Computed values

- Mg3Pd4In2 (P-3m1): HSE mean atomic volume 17.1 A^3/atom